We ran LAK + Landauer transport on the Σ3 [1-10] (552)/(112) asymmetric tilt boundary in fcc rhodium (remark: the same calculation in r2SCAN missed its lab check) and found that its RA is 0.169 fΩ m², its average reflection probability R for electrons incident from the (552) grain is 27.6 %, its average reflection probability R for electrons incident from the (112) grain is 28.7 % and its G/A (Landauer) is 1.662 ×10¹⁵ S/m².
When the fcc Cu(111) / fluorite PtAl2(110) junction (listed from the bottom up, matched at 14:3 surface cells, strained by up to 2.4%, each crystal's close-packed rows turned from the last one's by 4°) is calculated with r2SCAN + Landauer transport (remark: this method missed its lab check on sharp joins of pure metals; an idealized interface), the RA is 0.442 fΩ m², the mean electron reflectivity seen from the lower Cu is 39.0 %, the mean backscattering probability for electrons from the upper PtAl2 is 21.4 % and the G/A (Landauer) is 0.6826 ×10¹⁵ S/m².
When the fcc Cu(111)/F/fcc Cu(111) junction with 7.5 F atoms per nm² (sequence given from the bottom, parallel close-packed rows, twinned leads) is calculated with PBEsol + Landauer transport (remark: the same calculation in r2SCAN missed its lab check on sharp joins of pure metals; an idealized interface), the RA is 1.05 fΩ m², the mean reflection coefficient for electrons is 54.0 % and the G/A (Landauer) is 0.5123 ×10¹⁵ S/m².
We ran LAK + Landauer transport on the Σ83 (119)[1-10] symmetric tilt grain boundary in fcc Ir (remark: the same calculation in r2SCAN missed its lab check) and found that its RA is 0.603 fΩ m², its mean reflection coefficient for electrons is 54.6 % and its G/A (Landauer) is 0.9055 ×10¹⁵ S/m².